At the HSE06 level, an O vacancy with added 2 Cl near the interface of SiO2 on Si(001) (model 2) (Si side of interface 1, d = 0.8 Å) (remark: one site in one model; includes a wider rearrangement of the stack; not checked against measurements) shows a binding energy against dissociation into 2 free Cl atoms (positive = bound), with charge 0 conserved of 5.18 eV, an E_bind (positive = bound) referenced to 2 Cl atoms in vacuum, E_F = E_V of Si of 5.18 eV, an E_b(2 Cl), free-atom reference, positive if bound, E_F = E_VBM + E_g/2 of Si of 5.18 eV and an energy released on binding 2 free Cl atoms, E_F = E_CBM of Si of 5.18 eV.